Simulation summary

Task: estimate the SCAN result for GaRu<sub>2</sub>P (P4/mmm) (at the lattice parameters of Ru<sub>2</sub>AlP).
Answer: density of states within about 0.2 eV of the Fermi level 0.175 states/eV per atom and mean Fermi velocity 8.660 10⁵ m/s

Q: What does DFT-PBEsol give for AgTlTe (Pnma)?
A: The calculated band gap is 0.5 eV.

Q: What does HSE06+BSE give for Sr<sub>2</sub>SF<sub>2</sub> (I4/mmm)?
A: The binding energy of the lowest direct exciton is 0.668 eV, the energy of the lowest bright exciton is 4.072 eV and the refractive index at 589 nm with excitons is 2.070.

Q: What does hybrid DFT (HSE06) give for Y<sub>2</sub>SbTe (C2/m)?
A: The volume is 29 Å³/atom.